According to r2SCAN+rVV10, I4/mcm CuAl2(110) on Pnna BiNbO4(010) has a minimum atom–atom distance between film and substrate of 1.74 Å and an interface dipole of 1.21 eV.

At the DFT-HSE06 level, S in place of N at the interface of In0.25Ga0.75N on GaN(0001) (2.85×10¹⁴ per cm²) shows an energy for N-site substitution in the GaN interior with respect to the main interfacial site of 0.49 eV, an energy on the N site in the first atomic layer of In0.25Ga0.75N relative to the main interface site of 0.00 eV and an energy for N-site substitution in the In0.25Ga0.75N interior with respect to the main interfacial site of 0.12 eV.

According to a dielectric-dependent hybrid + SOC, the Ba0.5Sr0.5Hf0.5Sn0.5O3–Sr0.5Pb0.5SnO3 heterointerface grown on Ba0.5Sr0.5Hf0.5Sn0.5O3(001) has a valence band discontinuity ΔEv (positive if higher in Ba0.5Sr0.5Hf0.5Sn0.5O3) of -0.958 eV, a theoretical Eg(Ba0.5Sr0.5Hf0.5Sn0.5O3) of 6.613 eV and a theoretical Eg(Sr0.5Pb0.5SnO3) of 3.162 eV.

At the DFT-r2SCAN level, MoIr3 on AlGaN2(0001) shows an interfacial energy σ of 1.70 J/m^2.

According to r2SCAN+rVV10 with HSE06 band edges, a tetragonal AlGaAs2(100) [zincblende (110)]/tetragonal HgI2(001) stack has a valence band discontinuity ΔEv (positive if higher in AlGaAs2) of 0.62 eV and a conduction band discontinuity ΔEc (positive if higher in AlGaAs2) of 0.60 eV.

At the r2SCAN+rVV10 level, a tetragonal AlGaAs2(112) [zincblende (110)]/cubic ZnGa2O4(110) junction shows a W_sep of 1.39 J/m^2, a minimum atom–atom distance between film and substrate of 1.80 Å and an interface dipole of -0.04 eV.

At the r2SCAN+rVV10 level, an orthorhombic TiGe2(010)/cubic InAs(111)A junction (remark: this method failed a lab check: work of separation) shows a W_sep of 1.31 J/m^2.

At the r2SCAN+rVV10 level, Bi2O3(−101) covered by Rh(111) (remark: this method failed a lab check: a work of adhesion's change between two substrates) shows a W_sep of 1.13 J/m^2, a W_adh (upper limit 2 × metal surface energy) of 1.13 J/m^2 and an equilibrium wetting angle θeq of 125 degrees.

According to r2SCAN+rVV10 with HSE06 band edges, a tetragonal CuAlS2(101)/orthorhombic LaScO3(001) stack has a valence band discontinuity ΔEv (positive if higher in CuAlS2) of 2.62 eV and a conduction band discontinuity ΔEc (positive if higher in CuAlS2) of -0.08 eV.

At the r2SCAN+rVV10 with HSE06 band edges level, an orthorhombic SrHfO3(010)/tetragonal Ba2ZrO4(001) stack shows a valence band discontinuity ΔEv (positive if higher in SrHfO3) of -0.25 eV and a conduction band discontinuity ΔEc (positive if higher in SrHfO3) of 0.88 eV.

At the r2SCAN+rVV10 level, a tetragonal SnO(001)/tetragonal BaWO4(001) junction shows a W_sep of 0.41 J/m^2, a minimum atom–atom distance between film and substrate of 3.18 Å and an interface dipole of 0.12 eV.

At the a dielectric-dependent hybrid + SOC level, the Sr0.5Pb0.5TiO3–KNbO3 heterointerface grown on NdScO3(001) (remark: this method failed a lab check: barrier for electrons) shows a conduction band discontinuity ΔEc (positive if higher in KNbO3) of -0.560 eV.

According to r2SCAN+rVV10 with HSE06 band edges, a tetragonal ZnSiAs2(110)/cubic Si(110) stack (remark: not checked against measurements) has a valence band discontinuity ΔEv (positive if higher in ZnSiAs2) of -0.09 eV and a conduction band discontinuity ΔEc (positive if higher in ZnSiAs2) of 0.49 eV.

According to DFT-r2SCAN, the amorphous Sn0.7Ta0.3O2.15–GaN interface (remark: a learned potential made the glass) has a mass density of the insulator of 6.487 g/cm³ and a high-frequency dielectric constant of the insulator of 3.886.

At the r2SCAN+rVV10 level, a cubic InP(110)/cubic CdSe(110) junction shows a W_sep of 1.25 J/m^2, a d_min across the interface of 2.53 Å and an interface dipole of -0.11 eV.

According to HSE06 + SOC, the Al0.25Ga0.75As0.1875P0.8125–AlAs0.125P0.875 heterointerface grown on AlAs0.125P0.875(110) has a conduction band discontinuity ΔEc (positive if higher in AlAs0.125P0.875) of -0.448 eV, a valence band discontinuity ΔEv (positive if higher in Al0.25Ga0.75As0.1875P0.8125) of 0.481 eV, a theoretical Eg(Al0.25Ga0.75As0.1875P0.8125) of 2.139 eV and a theoretical Eg(AlAs0.125P0.875) of 2.172 eV.

At the r2SCAN+rVV10 level, ZrC(110) covered by In(101) shows an interface distance d_int of 2.15 Å.

According to DFT-r2SCAN, Cd3Si on top of amorphous ZrO2 (remark: a learned potential made the glass) has a work function of the metal surface exposed by separating the interface of 4.105 eV and a rigid work of separation of 0.904 J/m^2.

At the DFT-r2SCAN level, TaSi2 deposited on AlSb(110) shows an interfacial energy σ of 1.60 J/m^2.

At the r2SCAN+rVV10 level, an orthorhombic ZrSi(010)/anti-bixbyite Mg3P2(100) junction (remark: this method failed a lab check: work of separation) shows a W_sep of 1.28 J/m^2.

At the r2SCAN+rVV10 with HSE06 band edges level, a tetragonal TiAl3(101) contact to rhombohedral InSe(0001) (remark: this method failed a lab check: a barrier's change between two metals on one substrate) shows a Schottky barrier to the conduction band of 0.61 eV and a Schottky barrier to the valence band of 0.52 eV.

At the r2SCAN+rVV10 level, an orthorhombic LaScO3(100)/cubic Fe(110) junction (remark: an idealized interface; this method failed its lab check) shows a relaxed-ion inverse interface capacitance of -0.2 m²/F and a ΔEOT (relaxed ions) of -0.1 Å.

At the dielectric-dependent PBE0 level, the amorphous Al0.5Ho0.5O0.91N0.39–GaN interface (remark: a learned potential made the glass; 4f levels left out) shows a theoretical energy gap of the insulator of 4.447 eV.

At the r2SCAN+rVV10 level, a cubic MgAu(100)/orthorhombic LaOS(111) junction (remark: this method failed a lab check: work of separation) shows a W_sep of 1.69 J/m^2.

According to DFT-r2SCAN, Co in Al at 850 K has a GB segregation free energy of -0.691 eV, a segregation energy at the most favorable site of -1.094 eV and a solute misfit volume of -10.993 Å³.

According to r2SCAN+rVV10, a perovskite Ti3AlC(100)/monoclinic Ga2O3(100) junction has a minimum atom–atom distance between film and substrate of 2.11 Å and an interface dipole of 0.41 eV.

At the HSE06 + SOC level, the Si0.03125Ge0.96875–Zn0.3125Cd0.625Mg0.0625S heterointerface grown on GaAs(110) (remark: this method failed a lab check: barrier for electrons) shows a conduction band discontinuity ΔEc (positive if higher in Zn0.3125Cd0.625Mg0.0625S) of -0.301 eV.

According to r2SCAN+rVV10, P63/mmc PtSb(10-10) on C2/c Bi2Se3O10(110) has a minimum atom–atom distance between film and substrate of 2.61 Å and an interface dipole of 0.18 eV.

At the DFT-r2SCAN level, Ti2AlC on c-BN(110) shows an interfacial energy σ of 1.70 J/m^2.

At the r2SCAN+rVV10 with HSE06 band edges level, a cubic MgAg(100) contact to SiO2(100) [I-42d] (remark: this method failed a lab check: a barrier's change between two metals on one substrate) shows a Schottky barrier to the conduction band of 2.64 eV and a Schottky barrier to the valence band of 5.19 eV.

According to r2SCAN+rVV10 with HSE06 band edges, a C15 YPt2(100) contact to olivine-type BeAl2O4(101) (remark: this method failed a lab check: a barrier's change between two metals on one substrate) has a Schottky barrier to the conduction band of 4.27 eV and a Schottky barrier to the valence band of 4.14 eV.

According to r2SCAN+rVV10 with HSE06 band edges, Fm-3m MnS(100) on Pmc21 ScAlN2(010) [wurtzite (10-10)] has a valence band discontinuity ΔEv (positive if higher in MnS) of 0.57 eV and a conduction band discontinuity ΔEc (positive if higher in MnS) of -0.83 eV.